First-principles data

Si(001)-(2×1) with all other surface sites capped by H, reaction SiH3CH3(g) → SiH3* + CH3* (dissociative adsorption) at neighbouring atoms of two dimers in one row (bare Ge and bare Ge), surface cell area 2.36 nm² by transition-state theory on HSE06-D3(BJ)//r²SCAN+rVV10 (remark: r2SCAN+rVV10 missed its lab check on barriers) => log10 of the surface reaction rate constant in s⁻¹, starting from the adsorbed state, at 800 °C 6.6, log10 of the surface reaction rate constant in s⁻¹, starting from the adsorbed state, at 1000 °C 7.4
Si(110) covered by 1 ML H (one per top Si atom), etch step I(g) → I (on its neighbour Si), with the surface's Si-Si parted (the first reaction of I• near the Si-Si chain bond of (*Si)(*SiH)2SiI), surface unit cell of 1.25 nm² by transition-state theory on r²SCAN+rVV10 (remark: this method missed its lab check on barriers; a barrierless path may exist; another bond may react more easily; semilocal DFT tends to lower or remove radicals' barriers) => log10 of the surface reaction rate constant in s⁻¹ at 25 °C, from the adsorbed state 8.7, log10 of the surface reaction rate constant in s⁻¹ at 250 °C, from the adsorbed state 10.5, log10 of the surface reaction rate constant in s⁻¹ at 600 °C, from the adsorbed state 11.5
β-Si3N4(0001) with 6.0 NH2 and 6.0 NH per nm², reaction N-H* + Hf(NEtMe)4 → N-Hf(NEtMe)3* + HNEtMe (first ligand exchange), 1.50 nm² cell by transition-state theory on rev-vdW-DF2//r²SCAN+rVV10 (remark: r2SCAN+rVV10 missed its lab check on barriers) => log10 of the surface reaction rate constant in s⁻¹, starting from the adsorbed state, at 100 °C 0.1, log10 of the surface reaction rate constant in s⁻¹, starting from the adsorbed state, at 200 °C 2.7, log10 of the surface reaction rate constant in s⁻¹, starting from the adsorbed state, at 300 °C 4.3, log10 of the surface reaction rate constant in s⁻¹, starting from the adsorbed state, at 400 °C 5.5
α-cristobalite SiO2(101) with 4.9 single silanols per nm², reaction O-Mo(NtBu)2(NMe2)* + H2S → O-Mo(NtBu)2(SH)* + HNMe2 (co-reactant's ligand exchange; following O-H* + Mo(NtBu)2(NMe2)2 → O-Mo(NtBu)2(NMe2)* + HNMe2; the grafted Mo is bonded to one O of the surface), 1.63 nm² cell by transition-state theory on HSE06-D3(BJ)//r²SCAN+rVV10 (remark: r2SCAN+rVV10 missed its lab check on barriers; the products lie above the transition state) => log₁₀ of the first-order rate constant for crossing the barrier from an intermediate, in s⁻¹, at 300 °C 7.8, log₁₀ of the first-order rate constant for crossing the barrier from an intermediate, in s⁻¹, at 400 °C 8.4